Computed values

Q: What does rSCAN give for Hf3ZrSe8 (P-3m1) (remark: doubtful: it includes the strain energy of another functional's geometry)?
A: The alloy formation enthalpy from the P3̄m1 parent compounds HfSe₂ and ZrSe₂ is 0.352 meV per atom.